First-principles data

crystal, symmetry, case, functional, remark, orientationally averaged effective hole mass (harmonic average) [m_0]
C2N2Te3, Pnma, ε_biax = +2.4% in the (100) plane, rVV10, doubtful, 1.436